{"formula": "added oxygen atom in amorphous TiN", "case": "in one simulation cell, at the energetically most favorable site, 1.94, 1.94 and 2.01 Å from neighboring Ti atoms", "xc": "r2SCAN meta-GGA", "remark": "a most stable site has a host atom moved to another place, and a lower one may have been missed; a learned potential made the glass", "wavenumber of the lowest of three localised oxygen modes in a rigid host [1/cm]": 287, "ν2 of O (fixed host, ν1 ≤ ν2 ≤ ν3) [1/cm]": 392, "vibrational frequency ν_max of O (highest of 3 modes, fixed host) [1/cm]": 564}
{"formula": "added oxygen atom in amorphous Ru₄₆W₂₈N₂₆", "case": "most stable site in one supercell, with W atoms at 2.08, 2.09, 2.12 and 2.29 Å", "xc": "r2SCAN meta-GGA", "remark": "a most stable site has a host atom moved to another place, and a lower one may have been missed; a learned potential made the glass", "wavenumber of the lowest of three localised oxygen modes in a rigid host [1/cm]": 444, "ν2 of O (fixed host, ν1 ≤ ν2 ≤ ν3) [1/cm]": 498, "vibrational frequency ν_max of O (highest of 3 modes, fixed host) [1/cm]": 560}
{"formula": "atomic oxygen on Ru(0001)", "case": "oxygen overlayer of 10.5 atoms/nm² (6 per cell), most loosely bound atom at its most stable binding site, others left adsorbed", "xc": "rev-vdW-DF2", "wavenumber ν̃ of the lowest of three localised oxygen vibrations in a static lattice [1/cm]": 317, "ν_mid(O) (middle of 3 modes, fixed host) [1/cm]": 327, "vibrational wavenumber of O in the frozen host (highest of its three modes) [1/cm]": 567}